{"formula": "PSG with a 1:8 P:Si atomic ratio (modeled as Si32P4O74)", "case": "one H2 molecule, lowest-energy interstitial site of one cell, centre 3.02 Å from the nearest pristine host atom, shortest contact with the host H···O 2.79 Å", "xc": "r²SCAN+rVV10", "remark": "not checked against measurements; the glass is a bond-switching model", "solution energy (from the free gas, negative if bound) [eV]": -0.14, "zero-point correction to the solution energy [eV]": 0.05}